Calculated properties

- Na2Mn2Cl3F3 in R32: r2SCAN+U enthalpy of formation -2.37 eV/atom
- CoBr2·2H2O in C2/m: r2SCAN+U+rVV10 shifted to the HSE06 gap index of refraction for b-polarized light (589 nm) 1.74, 589 nm refractive index along an indicatrix axis inclined at 37° to a 1.81, refractive index at 589 nm at 45° to the c axis 1.85
- rhombohedral Sr7Y6SF30 in R-3: r2SCAN meta-GGA mean atomic volume 13.5 Å³ per atom
- cubic Ag3Sn in Fm-3m: r2SCAN meta-GGA ε_2 at 3 eV excluding the intraband (Drude) term 12, ε_2 at 5 eV excluding the intraband (Drude) term 3.3
- tetragonal Nb14MoPt in P4/mmm: r2SCAN meta-GGA color coordinate L* 84, CIELAB a* 1, b* value 4, chroma in the CIE L*a*b* colour space 5
- orthorhombic Sr2AgAu in Amm2: r2SCAN meta-GGA N(E_F) with SOC 0.61 per eV per atom
- tetragonal Ta4FeRu3 in I4/mmm: r2SCAN meta-GGA color coordinate L* 77, CIELAB a* -1, b* value -2, chroma in the CIE L*a*b* colour space 2
- Rb3La3PuSe8 in R-3m: r2SCAN+rVV10 net spin moment 0.00 μ_B/atom
- orthorhombic CaPd5Ge2 in Immm: r2SCAN meta-GGA color coordinate L* 81, CIELAB a* -2, b* value 3, chroma in the CIE L*a*b* colour space 4
- Ca2Pd4GeAs3 in P-4m2: r2SCAN meta-GGA reflection dip wavelength λ_dip 420 nm, dip reflectivity R_dip 25 %
- rhombohedral Cs4IrO6 in R-3c: r2SCAN meta-GGA T_Curie 58 K, mean-field transition temperature T_MF 77 K, θ_CW 77 K, magnon bandwidth W 84 meV
- cubic Sr3LaP3 in P213: r2SCAN+rVV10 ratio of bulk modulus to shear modulus 1.63, longitudinal wave speed c_L 4.54 km s⁻¹, transverse sound velocity 2.64 km s⁻¹, mean sound velocity v_m 2.93 km s⁻¹, Debye temperature T_D 288 K, κ_min 0.60 W/m·K
- monoclinic La2Fe3B5 in C2: r2SCAN meta-GGA net spin moment 0.00 μ_B/atom
- tetragonal Ca2CuAu4Ge3 in P-4m2: r2SCAN meta-GGA DOS at the Fermi level 0.33 per eV per atom
- trigonal LiBaCeBr6 in P-31c: r2SCAN+U average Li Bader charge 0.92 e, average Ba Bader charge 1.61 e, average Ce Bader charge 2.01 e, average Br Bader charge -0.76 e
- monoclinic Sr2GaUO6 in P21/c: r2SCAN+U net spin moment 0.00 μ_B/atom
- monoclinic NaCa2Al2(PO4)2(OH)F4·2H2O in P21/m: r2SCAN meta-GGA modulus of the calcium nuclear quadrupole coupling e²Qq/h 1.61 MHz, highest nuclear quadrupole resonance frequency of calcium 0.313 MHz, electric field gradient V_zz at Al -1.31 ×10²¹ V/m², quadrupole asymmetry parameter for aluminum 0.56, modulus of the aluminum nuclear quadrupole coupling e²Qq/h 4.66 MHz, highest nuclear quadrupole resonance frequency of aluminum 1.32 MHz
- triclinic Dy(IO3)3·2H2O in P-1: r2SCAN+rVV10 (remark: 4f levels left out) ∂E_g/∂p -81.4 meV/GPa, calculated V(dE_g/dV) 2.53 eV, calculated rate of change of the minimum vertical gap with the natural logarithm of volume 2.29 eV, B 31.0 GPa
- monoclinic Ba2N2Se in C2/c: r2SCAN+rVV10 C46 -14.8 GPa
- hexagonal HfRhIr in P63/mmc: r2SCAN meta-GGA ε_2 at 3 eV excluding the intraband (Drude) term 21, ε_2 at 5 eV excluding the intraband (Drude) term 16
- monoclinic Ta4MoS10 in Cm: HSE06 hybrid DFT highest Ta on-site moment magnitude within atom-centered spheres 0.38 μB
- triclinic Na4Si2S5 in P-1: r2SCAN meta-GGA average Na Bader charge 0.87 e, average Si Bader charge 1.99 e, average S Bader charge -1.49 e
- monoclinic Tl2ZrSeS2 in P21/m: r2SCAN+rVV10 S 3p orbital occupancy per atom 4.7, centroid of the occupied S 3p PDOS (E_VBM = 0) -3.08 eV
- C15 LuFe2 in Fd-3m: r2SCAN meta-GGA Lu 5d partial density of states at the Fermi level per eV per Lu atom 0.81, Lu 4f partial density of states at the Fermi level per eV per Lu atom 0.007, Fe 3d partial density of states at the Fermi level per eV per Fe atom 0.87
- ScPtSi in P-6m2: r2SCAN meta-GGA DOS at the Fermi level 0.34 per eV per atom
- hexagonal Tl3Ga9O2S13 in P-6: r2SCAN meta-GGA average electron effective mass 1.10 m_e
- tetragonal Ag2BiSbSe4 in I-4m2: r2SCAN meta-GGA mean atomic volume 24.4 Å³ per atom
- monoclinic SrMgCu2H6 in C2/c: r2SCAN shifted to the HSE06 gap calculated onset–gap separation (E_onset − E_gap) 0.08 eV, absorption threshold for vertical transitions at α = 10 μm⁻¹ 3.30 eV, direct absorption coefficient at 589 nm 0.00 per μm, ideal PCE at 0.5 μm absorber thickness (direct transitions only) 11.9 %
- monoclinic ZrZnIn in C2/m: r2SCAN meta-GGA DOS at the Fermi level 0.50 per eV per atom
- monoclinic MnPdTe3 in Pm: r2SCAN+rVV10 modulus of the palladium nuclear quadrupole coupling e²Qq/h 38.0 MHz, highest nuclear quadrupole resonance frequency of palladium 11.1 MHz
- C15H10N4 in P-1: r2SCAN+rVV10 energy offset between the first and second valence bands 0.19 eV
- orthorhombic HfTaNb6 in Amm2: r2SCAN meta-GGA unscreened plasma frequency 5.95 eV, √⟨v_F²⟩ 4.27 ×10⁵ m/s, ρ_0 × λ 6.71 ×10⁻¹⁶ Ω m², lowest free-carrier plasma energy 5.49 eV, max. plasma freq. 6.52 eV, resistivity × MFP along the best axis 5.44 ×10⁻¹⁶ Ω m²